Simulation summary

An O atom (bonded to C, and to Si of the surface) of intact adsorbed hexafluoroacetylacetone (enol) on bare Si0.5Ge0.5(100), with buckled dimers (p(2×2)) (coverage 0.82 per nm²) was studied in HSE06 ΔSCF on r2SCAN+rVV10 geometries (remark: not checked against measurements; one random arrangement of the alloy), where its core-level O 1s binding-energy shift (relative to O bonded to C in gaseous Hhfac) equals -1.66 eV.
Within PBEsol ΔSCF on r2SCAN+rVV10 geometries, an O atom (in C2F3O2; bonded to C, and to Si of the surface) of the adsorbed product of the step OH* + CF3COOH → O2CCF3* + H2O on amorphous SiO2 with 4.1 OH per nm² (coverage 0.69 per nm²) (remark: not checked against measurements; one small patch, and a learned potential made the glass; the surface is metastable, as it has a lower form; the product may have lower forms) is found to have a core-level O 1s binding-energy shift (relative to O bonded to C in gaseous CF3COOH) of 0.27 eV.
An O atom (neighbours Ga at 1.78 Å (which has 4 O), Zn at 1.93 Å (5 O), In at 2.16 Å (5 O); 2.53 Å from the defect) at interstitial H (charge -1; as H on metal; nearest metals Zn at 1.7 Å, In at 1.8 Å, Ga at 3.0 Å, Zn at 3.0 Å and Ga at 3.5 Å) in InGaZnO4 (amorphous, quench rate = 270 K/ps) was studied in HSE06 ΔSCF on r2SCAN geometries (remark: not checked against measurements; a learned potential made the glass; usually not the lowest form at this charge; without the cell's charged background, about 0.2 eV higher per unit of positive charge), where its core-level O 1s binding-energy shift (relative to its element's mean in the defect-free film) equals -0.27 eV.
An O atom (bonded to 2 Si at 1.62 to 1.63 Å with an angle of 129°; 3.4 Å from the defect's centre; 2.0 Å into the amorphous SiO2 from the interface) at a Si dangling bond (backed by three Si) with added F (charge 0; 0.6 Å into the Si from the interface) in a stack of nitrogen-containing SiO2 on the (001) surface of silicon was studied in PBEsol ΔSCF on HSE06 geometries (remark: atoms' shifts narrowly missed their lab check; one small model of the interface), where its core-level O 1s binding-energy shift (relative to the same atom without the defect) equals -0.09 eV, its initial-state part of the O 1s shift (relative to the same atom without the defect) equals -0.13 eV and its final-state (screening) part of the O 1s shift (relative to the same atom without the defect) equals 0.04 eV.
Within r2SCAN ΔSCF on HSE06 geometries, an O atom (bonded to 4 Zr at 2.05 to 2.57 Å; 4.8 Å into the amorphous ZrO2 from the interface) in a stack of a-ZrO2/a-SiO2 stack (remark: atoms' shifts narrowly missed their lab check; one small model of the interface) is found to have a core-level O 1s binding-energy shift (relative to the mean line inside the amorphous ZrO2) of -0.02 eV.
The O atom (of those within 4 Å) whose 1s level changes most at an O vacancy holding one H (charge +1) in amorphous In-Ga-Zn oxide (In:Ga:Zn = 1:3:2) was studied in HSE06 ΔSCF on r2SCAN geometries (remark: not checked against measurements; a learned potential made the glass; without the cell's charged background, about 0.2 eV higher per unit of positive charge), where its core-level O 1s binding-energy shift (relative to its element's mean in the defect-free film, mean over 17 sites) equals 0.42 eV, its core-level O 1s binding-energy shift (relative to its element's mean in the defect-free film, lowest of 17 sites) equals -0.58 eV, its core-level O 1s binding-energy shift (relative to its element's mean in the defect-free film, highest of 17 sites) equals 1.19 eV, its core-level O 1s binding-energy shift (relative to its element's mean in the defect-free film, mean over the 5 sites where it's bonded to 2 Ga and 1 Zn) equals 0.14 eV and its core-level O 1s binding-energy shift (relative to its element's mean in the defect-free film, mean over the 3 sites where it's bonded to 3 Ga) equals 0.69 eV.
Within r2SCAN ΔSCF, an O atom (neighbours Ga at 1.77 Å (which has 4 O), Ga at 1.89 Å (5 O), Ga at 1.96 Å (3 O); 3.34 Å from the defect) at an O vacancy holding one H (charge -1; as H on metal; the missing O was bonded to 3 Ga; nearest metals Ga at 1.7 Å, Ga at 1.9 Å, Ga at 2.3 Å, Ga at 3.4 Å and Ga at 3.6 Å) in Ga2O3 in the amorphous state (remark: not checked against measurements; a learned potential made the glass; metals trap two of the electrons, and in HSE06 such forms are almost never as stable as charge +1; without the cell's charged background, about 0.2 eV higher per unit of positive charge) is found to have a core-level O 1s binding-energy shift (relative to its element's mean in the defect-free film) of -0.83 eV.
Within r2SCAN ΔSCF, a pair made of a germanium-for-aluminum substitution and the oxygen self-interstitial in corundum (Al2O3) (charge -1, atom: O with 3 Al at 1.87 to 2.13 Å, 1 Ge at 1.88 Å and 4 O at 2.15 to 2.42 Å, part of the defect) (remark: such values missed their lab check) is found to have a core-level O 1s binding-energy shift (relative to the perfect crystal) of -1.50 eV, an initial-state part of the O 1s shift (relative to the perfect crystal) of -1.06 eV and a final-state (screening) part of the O 1s shift (relative to the perfect crystal) of -0.44 eV.
Within r2SCAN ΔSCF on HSE06+D3(BJ) geometries, an O atom (bonded to 1 H at 0.97 Å and 3 Hf at 2.42 to 2.49 Å; 1.8 Å into the amorphous HfO2 from the interface) in a stack of a-HfO2/1L-WS2 heterostructure (remark: atoms' shifts narrowly missed their lab check; one small model of the interface) is found to have a core-level O 1s binding-energy shift (relative to the mean line inside the amorphous HfO2) of 1.84 eV.
Within PBEsol ΔSCF on r2SCAN+rVV10 geometries, an O atom (in CHO2; bonded to C, and to Zr of the surface; one of 2 alike) of reacted HCOOH (split into CHO2 (on Zr) and H (on O)) on hydroxylated monoclinic ZrO2(-111), with 4.5 bridging OH per nm² (coverage 0.75 per nm²) (remark: not checked against measurements; other products may be lower) is found to have a core-level O 1s binding-energy shift (relative to O bonded to C in gaseous HCOOH) of -1.79 eV.
Within r2SCAN ΔSCF, an O atom (bonded to 4 Hf at 2.18 to 2.65 Å; 2.1 Å from the defect's centre; 3.8 Å into the monoclinic HfO2(010) from the electrode's outer plane) at interstitial H (1.7 Å into the monoclinic HfO2(010) from the electrode's outer plane) in a stack of (010)-oriented monoclinic HfO2 between two (001)-oriented TiN electrodes (remark: atoms' shifts narrowly missed their lab check; one small model of the interface; the stack has a lower, rebuilt form; includes a wider rearrangement of the stack; atoms move off their sites; the shift's zero is unsure by a few tenths of an eV) is found to have a core-level O 1s binding-energy shift (relative to the mean line 3 to 5.5 Å from the metal in the monoclinic HfO2(010) without the defect) of -0.48 eV.
An O atom (bonded to 1 Al at 1.85 Å and 2 Hf at 2.03 to 2.73 Å; 2.0 Å into the amorphous HfO2 from the electrode's outer plane) in a stack of Ti3AlC(001)/amorphous HfO2/Ti3AlC(001) was studied in r2SCAN ΔSCF (remark: atoms' shifts narrowly missed their lab check; one small model of the interface; the stack's own moments are left out; the shift's zero is unsure by a few tenths of an eV), where its core-level O 1s binding-energy shift (relative to the mean line 3 to 5.5 Å from the metal in the amorphous HfO2) equals -1.21 eV.
An O atom (bonded to 3 Hf at 1.97 to 2.09 Å; 3.8 Å from the defect's centre; 3.2 Å into the amorphous HfO2 from the interface) at an O vacancy (charge +1; spin moment 1 μB; 5.5 Å into the amorphous HfO2 from the interface) in a stack of a-HfO2/a-SiO2 stack was studied in r2SCAN ΔSCF on HSE06 geometries (remark: atoms' shifts narrowly missed their lab check; one small model of the interface; the mean of any spin-split line), where its core-level O 1s binding-energy shift (relative to the same atom without the defect) equals 0.26 eV.
An O atom (neighbours Zn at 1.86 Å (which has 4 O), In at 2.09 Å (5 O), In at 2.11 Å (6 O); 3.68 Å from the defect) at interstitial H (charge -1; as H on metal; nearest metals In at 1.8 Å, Ga at 2.4 Å, In at 2.6 Å, In at 3.2 Å and Zn at 3.4 Å) in non-crystalline In–Ga–Zn oxide with [In]:[Ga]:[Zn] = 2:1:1 was studied in r2SCAN ΔSCF (remark: not checked against measurements; a learned potential made the glass; usually not the lowest form at this charge; includes a lasting rearrangement of the glass; without the cell's charged background, about 0.2 eV higher per unit of positive charge), where its core-level O 1s binding-energy shift (relative to its element's mean in the defect-free film) equals -0.53 eV.
An O atom (bonded to 2 Si of the surface) of adsorbed atomic O on bare (0001) face of beta-Si3N4 (surface coverage 0.67 nm⁻²) was studied in HSE06 ΔSCF on r2SCAN+rVV10 geometries (remark: not checked against measurements; the surface is metastable, as it has a lower form; a bond of the surface opens), where its core-level O 1s binding-energy shift (relative to O bonded to 2 H in gaseous H2O) equals -2.69 eV.
A surface O atom (bonded to 4 La; 1.0 Å below the adsorbate-free surface's top heavy atom) beside the adsorbed product of the step SiMe3(NMe2) → SiMe3* + NMe2* on bare hexagonal La2O3(0001) surface (surface coverage 0.83 nm⁻²) was studied in r2SCAN ΔSCF on r2SCAN+rVV10 geometries (remark: its lab check passed, but had no case like this; the substrate's O line converged slowly; the product may have lower forms; a little less sure, as it converged slowly), where its core-level O 1s binding-energy shift (relative to the substrate's own line) equals -0.20 eV and its final-state (screening) part of the O 1s shift (relative to the substrate's own line) equals 0.12 eV.
Within PBEsol ΔSCF on r2SCAN+rVV10 geometries, an O atom (in ClMoO2; bonded to Mo, and to Hf of the surface; O-Mo 1.72 Å, O-surface Hf 2.29 Å) of the adsorbed product of the step MoO2Cl2 → MoO2Cl* + Cl* on clean (-111) face of HfO2 in the monoclinic phase (surface coverage 0.76 nm⁻²) (remark: not checked against measurements; the product may have lower forms) is found to have a core-level O 1s binding-energy shift (relative to O bonded to Mo in gaseous MoO2Cl2) of -1.46 eV.
Within HSE06 ΔSCF on r2SCAN geometries, an O atom (neighbours Zn at 1.90 Å (which has 4 O), Zn at 1.91 Å (4 O), Zn at 1.97 Å (4 O); 3.0 Å from the defect) at an O vacancy holding one H (charge -1; as H on metal; the missing O was bonded to 2 Ga and 1 Zn; nearest metals Ga at 1.6 Å, Zn at 2.0 Å, In at 3.0 Å, Zn at 3.2 Å and Zn at 3.4 Å) in amorphous In-Ga-Zn oxide (In:Ga:Zn = 1:1:2) (remark: not checked against measurements; a learned potential made the glass; it may ionize in a larger cell; metals trap two of the electrons, and in HSE06 such forms are almost never as stable as charge +1; includes a lasting rearrangement of the glass; without the cell's charged background, about 0.2 eV higher per unit of positive charge) is found to have a core-level O 1s binding-energy shift (relative to its element's mean in the defect-free film) of -0.86 eV.
Within LAK ΔSCF on r2SCAN geometries, a hydroxyl's O at an O vacancy holding two H (charge +2) in amorphous In-Ga-Zn oxide (In:Ga:Zn = 1:1:4) (remark: a learned potential made the glass; without the cell's charged background, about 0.2 eV higher per unit of positive charge) is found to have a core-level O 1s binding-energy shift (relative to its element's mean in the defect-free film, mean over 4 sites) of 1.57 eV, a core-level O 1s binding-energy shift (relative to its element's mean in the defect-free film, lowest of 4 sites) of 0.99 eV and a core-level O 1s binding-energy shift (relative to its element's mean in the defect-free film, highest of 4 sites) of 1.88 eV.
An O atom (bonded to 3 Hf at 2.03 to 2.11 Å; 2.6 Å from the defect's centre; 5.2 Å into the amorphous HfO2 from the interface) at an O vacancy (charge 0; 4.2 Å into the amorphous HfO2 from the interface) in a stack of HfO2 on Si(001) was studied in r2SCAN ΔSCF on HSE06 geometries (remark: atoms' shifts narrowly missed their lab check; one small model of the interface), where its core-level O 1s binding-energy shift (relative to the mean line inside the amorphous HfO2 without the defect) equals 0.31 eV.
Within r2SCAN ΔSCF on r2SCAN+rVV10 geometries, an O atom (in HOZn; bonded to H and Zn, and to Zn of the surface; accepting an H bond from O) of the adsorbed product of the step O-ZnEt* + H2O → O-Zn(OH)* + C2H6 (earlier: ZnEt2 binds at O-H and loses Et as C2H6) on hydroxylated wurtzite ZnO(0001) (5.6 bridging OH/nm²) (surface coverage 0.92 nm⁻²) (remark: not checked against measurements; the slab has an unscreened polarization field; the product may have lower forms) is found to have a core-level O 1s binding-energy shift (relative to O bonded to 2 H in gaseous H2O) of -5.32 eV, an initial-state part of the O 1s shift (relative to O bonded to 2 H in gaseous H2O) of -1.87 eV and a final-state (screening) part of the O 1s shift (relative to O bonded to 2 H in gaseous H2O) of -3.45 eV.
An O atom (bonded to 1 Si at 1.62 Å and 1 Hf at 2.03 Å with an angle of 124°; 2.9 Å from the defect's centre; 0.8 Å into the amorphous HfO2 from the SiO2/HfO2 interface nearest the channel's upper face) at an O vacancy (charge 0; 1.6 Å into the amorphous SiO2 from the SiO2/HfO2 interface nearest the channel's upper face) in a stack of HfO2 on Si(110) with an interfacial SiO2 layer was studied in r2SCAN ΔSCF on HSE06 geometries (remark: atoms' shifts narrowly missed their lab check; one small model of the interface; includes this model's interface dipole), where its core-level O 1s binding-energy shift (relative to the mean line inside the amorphous SiO2 on the channel's upper face without the defect) equals -1.14 eV.